Crystal; System; Functional; IAO charge on Nb [e]; Mean q_IAO per O2 ligand [e]; IAO charge on the water ligand [e]; q_IAO(most positive H) [e]
monoanion [Nb(O2)3(H2O)]⁻ in water solution; "roughly capped octahedral, singlet, ligand bound by 6 O; ligand, in any protonation state: peroxide"; ωB97M-V/SMD//B3LYP-D4 with no outer waters; 1.80; -1.00; 0.20; 0.448